With DFT (r2SCAN), we obtain for the fluorine–hydrogen complex (F_O–H_i) in wurtzite BeO (P63mc) (charge -2, Cs symmetry, local vibrational mode: the highest of 3) a H→D isotope shift of the defect's harmonic vibrational frequency of -576.5 cm⁻¹ and a H/D wavenumber ratio in the harmonic approximation on deuteration of the defect of 1.389.
With DFT (r2SCAN), we obtain for C on P's site next to O on P's site in zinc-blende InP (F-43m) (charge 0, Cs symmetry, local vibrational mode: the 2nd highest of 6) (remark: the structure may be metastable in r2SCAN) a ¹²C→¹³C isotope shift of the harmonic frequency for the defect's C atom of -19.8 cm⁻¹.
Calculations on the lithium–tin complex (Li_Ga–Sn_Ga) in GaN (charge -1, Cs symmetry, local vibrational mode: the 2nd highest of 9, mostly of atoms other than the defect's Li) with DFT (r2SCAN) (remark: may lie within the host's longitudinal optical band) yield a Δω_harm (¹⁴N → ¹⁵N at an N site 2.04 Å from the defect Li) of -7.5 cm⁻¹.
With DFT (r2SCAN), we obtain for a magnesium substitutional on silicon (Mg_Si) in 4H-SiC (4H polytype, charge -1, nearly C3v symmetry, local vibrational mode: the highest of 4, mostly of atoms other than the defect's Mg, in a phonon gap) (remark: its lab check passed, but had no case like this) a harmonic isotopic frequency shift on replacing ²⁴Mg with ²⁶Mg at the defect's Mg site of -1.3 cm⁻¹ and a ¹²C→¹³C isotope shift of the harmonic frequency for one C atom 2.08 Å from the defect's Mg of -16.5 cm⁻¹.
Calculations on the boron–lanthanum complex (B_Si–La_Hf) in zircon-type HfSiO4 (charge -1, Cs symmetry, local vibrational mode: the highest of 2, in a phonon gap) with DFT (r2SCAN) (remark: its lab check passed, but had no case like this) yield a ¹¹B→¹⁰B isotope shift of the harmonic frequency for the defect's B atom of 26.6 cm⁻¹.
With DFT (r2SCAN), we obtain for the tantalum–hydrogen complex (Ta_Hf–H_i) in o-HfO2 (Pca21) (charge -1, C1 symmetry, local vibrational mode: the highest of 3, mainly a stretch of Ta-H) a H→D isotope shift of the defect's harmonic vibrational frequency of -487.5 cm⁻¹ and a H/D wavenumber ratio in the harmonic approximation on deuteration of the defect of 1.404.
With DFT (r2SCAN), we obtain for interstitial C next to interstitial C in C (Fd-3m) (charge 0, C1 symmetry, local vibrational mode: the 5th highest of 5 found about its light atoms, mostly of atoms other than the defect's C and C) (remark: the defect has a further local mode, which wasn't calculated) a harmonic isotopic shift Δν of the doubly labelled ¹³C₂ defect relative to the ¹²C₂ defect of -5.1 cm⁻¹.
Calculations on the fluorine–silicon complex (F_O–Si_Ge) in hexagonal GeO2 (charge +1, C1 symmetry, local vibrational mode: the 4th highest of 9, in a phonon gap) with DFT (r2SCAN) (remark: its lab check passed, but had no case like this) yield an isotopic shift Δν in the harmonic approximation (³⁰Si relative to ²⁸Si at the Si atom of the defect) of -7.5 cm⁻¹ and a Δω_harm (¹⁶O → ¹⁸O at an O site 1.62 Å from the defect Si) of -12.2 cm⁻¹.